Computed values

1. Al$_{3}$Sc (Pm-3m), vacancy-mediated Sb diffusion, on the Al sublattice, in a pair with one Al vacancy: DFT-r2SCAN (remark: this method missed its lab check) E$_{a}$ for diffusion at constant c$_{v}$ 0.72 eV
2. NbSi$_{2}$ (P6$_{2}$22), vacancy-mediated Cr diffusion, on the Nb sublattice, in a pair with one Nb vacancy: DFT-r2SCAN (remark: this method missed its lab check; an upper bound) E$_{a}$ for diffusion at constant c$_{v}$ 4.74 eV
3. Mo3Al (Pm-3n), Au migration by the vacancy mechanism, on Mo's site, paired with a vacancy of Mo: PBEsol on r2SCAN geometries (remark: the same calculation in r2SCAN missed its lab check; an upper bound) E$_{a}$ for diffusion at constant c$_{v}$ 2.25 eV
4. IrAl (Pm-3m), Na migration by the vacancy mechanism, on Al's site, paired with a vacancy of Al: PBEsol on r2SCAN geometries (remark: the same calculation in r2SCAN missed its lab check; may not be converged with the cell's size; an upper bound) E$_{a}$ for diffusion at constant c$_{v}$ 2.73 eV
5. MoP (P-6m2), vacancy-mediated Be diffusion, on the Mo sublattice, in a pair with one Mo vacancy: optB86b-vdW on r2SCAN geometries (remark: the same calculation in r2SCAN missed its lab check; a structure wasn't relaxed in its final electronic state; an upper bound) E$_{a}$ for diffusion at constant c$_{v}$ 3.58 eV
6. VN (P-6m2), Li migration by the vacancy mechanism, on V's site, paired with a vacancy of V: PBEsol on r2SCAN geometries (remark: the same calculation in r2SCAN missed its lab check; a structure wasn't relaxed in its final electronic state) E$_{a}$ for diffusion at constant c$_{v}$ 1.75 eV
7. MoSi$_{2}$ (I4/mmm), vacancy-mediated Cd diffusion, on the Si sublattice, in a pair with one Si vacancy: PBEsol on r2SCAN geometries (remark: the same calculation in r2SCAN missed its lab check; may not be converged with the cell's size) E$_{a}$ for diffusion at constant c$_{v}$ 0.83 eV
8. OsAl (Pm-3m), Cu migration by the vacancy mechanism, on Al's site, paired with a vacancy of Al: PBEsol on r2SCAN geometries (remark: the same calculation in r2SCAN missed its lab check; an upper bound; a lower path may be missing) E$_{a}$ for diffusion at constant c$_{v}$ 3.09 eV
9. Nb2N (P-31m), Sc migration by the vacancy mechanism, on Nb's site, paired with a vacancy of Nb: optB86b-vdW on r2SCAN geometries (remark: the same calculation in r2SCAN missed its lab check) E$_{a}$ for diffusion at constant c$_{v}$ 3.14 eV
10. MoN (Pnma), vacancy-mediated In diffusion, substituting for Mo, with an Mo vacancy partner, cell setting b < c < a: RPBE on r2SCAN geometries (remark: the same calculation in r2SCAN missed its lab check; the perfect host can distort, which makes this less sure; a structure wasn't relaxed in its final electronic state) E$_{a}$ for diffusion at constant c$_{v}$ 2.24 eV
11. HfN (Fm-3m), Ga migration by the vacancy mechanism, on Hf's site, paired with a vacancy of Hf: DFT-r2SCAN (remark: this method missed its lab check) E$_{a}$ for diffusion at constant c$_{v}$ 3.15 eV
12. TiC (Fm-3m), vacancy-mediated Rh diffusion, on the C sublattice, in a pair with one C vacancy: RPBE on r2SCAN geometries (remark: the same calculation in r2SCAN missed its lab check) E$_{a}$ for diffusion at constant c$_{v}$ 1.88 eV
13. Ru$_{2}$Al$_{3}$ (I4/mmm), vacancy-mediated vanadium diffusion, on the Al sublattice, in a pair with one Al vacancy: PBEsol on r2SCAN geometries (remark: the same calculation in r2SCAN missed its lab check) E$_{a}$ for diffusion at constant c$_{v}$ 0.89 eV
14. V2AlC (P63/mmc), Sb migration by the vacancy mechanism, on Al's site, paired with a vacancy of Al: DFT-r2SCAN (remark: this method missed its lab check) E$_{a}$ for diffusion at constant c$_{v}$ 0.32 eV
15. NbN (P-6m2), Cr migration by the vacancy mechanism, on Nb's site, paired with a vacancy of Nb: optB86b-vdW on r2SCAN geometries (remark: the same calculation in r2SCAN missed its lab check) E$_{a}$ for diffusion at constant c$_{v}$ 2.87 eV
16. ZrB$_{2}$ (P6/mmm), vacancy-mediated Ge diffusion, on the Zr sublattice, in a pair with one Zr vacancy: RPBE on r2SCAN geometries (remark: the same calculation in r2SCAN missed its lab check; may not be converged with the cell's size) E$_{a}$ for diffusion at constant c$_{v}$ 3.73 eV
17. Ti$_{3}$SiC$_{2}$ (P6$_{3}$/mmc), vacancy-mediated Ga diffusion, on the Si sublattice, in a pair with one Si vacancy: DFT-r2SCAN (remark: this method missed its lab check) E$_{a}$ for diffusion at constant c$_{v}$ 0.89 eV
18. Ni$_{2}$Al$_{3}$ (P-3m1), vacancy-mediated Cu diffusion, on the Ni sublattice, in a pair with one Ni vacancy: DFT-r2SCAN (remark: this method missed its lab check) E$_{a}$ for diffusion at constant c$_{v}$ 2.82 eV
19. ZrC (Fm-3m), vacancy-mediated Mg diffusion, on the Zr sublattice, in a pair with one Zr vacancy: DFT-r2SCAN (remark: this method missed its lab check; a lower path may be missing) E$_{a}$ for diffusion at constant c$_{v}$ 3.62 eV
20. RhSi (Pnma), vacancy-mediated Be diffusion, Si sublattice, paired with V_Si, lattice parameters b < a < c: optB86b-vdW on r2SCAN geometries (remark: the same calculation in r2SCAN missed its lab check) E$_{a}$ for diffusion at constant c$_{v}$ 0.73 eV
21. RuSi (Pm-3m), Ag migration by the vacancy mechanism, on Ru's site, paired with a vacancy of Ru: PBEsol on r2SCAN geometries (remark: the same calculation in r2SCAN missed its lab check; may not be converged with the cell's size; an upper bound) E$_{a}$ for diffusion at constant c$_{v}$ 3.43 eV
22. RhAl (Pm-3m), Si migration by the vacancy mechanism, on Al's site, paired with a vacancy of Al: optB86b-vdW on r2SCAN geometries (remark: the same calculation in r2SCAN missed its lab check) E$_{a}$ for diffusion at constant c$_{v}$ 1.79 eV
23. NbC (Fm-3m), vacancy-mediated Cd diffusion, on the C sublattice, in a pair with one C vacancy: DFT-r2SCAN (remark: this method missed its lab check) E$_{a}$ for diffusion at constant c$_{v}$ 2.97 eV
24. Ta$_{2}$AlC (P6$_{3}$/mmc), vacancy-mediated Ca diffusion, from substitutional Ca on the Al sublattice plus an Al vacancy, the most stable pair having Ca on an Ta site: DFT-r2SCAN (remark: this method missed its lab check; an upper bound) E$_{a}$ for diffusion at constant c$_{v}$ 0.85 eV
25. Ti$_{5}$Si$_{3}$ (P6$_{3}$/mcm), vacancy-mediated Sb diffusion, from substitutional Sb on the Ti sublattice plus an Ti vacancy, the most stable pair having Sb on an Si site: optB86b-vdW on r2SCAN geometries (remark: the same calculation in r2SCAN missed its lab check; an upper bound) E$_{a}$ for diffusion at constant c$_{v}$ 1.90 eV
26. IrSi (Pnma), Pt migration by the vacancy mechanism, on Si's site, paired with a vacancy of Si, axes b < a < c: RPBE on r2SCAN geometries (remark: the same calculation in r2SCAN missed its lab check; an upper bound) E$_{a}$ for diffusion at constant c$_{v}$ 0.23 eV
27. NbB$_{2}$ (P6/mmm), vacancy-mediated Cr diffusion, on the Nb sublattice, in a pair with one Nb vacancy: RPBE on r2SCAN geometries (remark: the same calculation in r2SCAN missed its lab check) E$_{a}$ for diffusion at constant c$_{v}$ 5.13 eV
28. RuAl (Pm-3m), Hf migration by the vacancy mechanism, on Al's site, paired with a vacancy of Al: optB86b-vdW on r2SCAN geometries (remark: the same calculation in r2SCAN missed its lab check; a structure wasn't relaxed in its final electronic state; the vacancy wasn't relaxed in its final electronic state) E$_{a}$ for diffusion at constant c$_{v}$ 3.24 eV
29. TaB$_{2}$ (P6/mmm), vacancy-mediated Ti diffusion, on the Ta sublattice, in a pair with one Ta vacancy: optB86b-vdW on r2SCAN geometries (remark: the same calculation in r2SCAN missed its lab check) E$_{a}$ for diffusion at constant c$_{v}$ 6.22 eV
30. TiSi$_{2}$ (Fddd), vacancy-mediated Ir diffusion, Ir substituting for Si with an Si vacancy as the initial state, lowest-energy solute-vacancy complex placing Ir on an Ti site, a < b < c setting: DFT-r2SCAN (remark: this method missed its lab check) E$_{a}$ for diffusion at constant c$_{v}$ 0.03 eV
31. ZrSi$_{2}$ (Cmcm), vacancy-mediated Co diffusion, substitutional on the Zr site, bound to V_Zr, lattice parameters c < a < b: PBEsol on r2SCAN geometries (remark: the same calculation in r2SCAN missed its lab check) E$_{a}$ for diffusion at constant c$_{v}$ 3.07 eV
32. V$_{2}$N (P-31m), vacancy-mediated Mo diffusion, substituting for V, as a complex with a vacant V site: optB86b-vdW on r2SCAN geometries (remark: the same calculation in r2SCAN missed its lab check; a lower path may be missing) E$_{a}$ for diffusion at constant c$_{v}$ 2.39 eV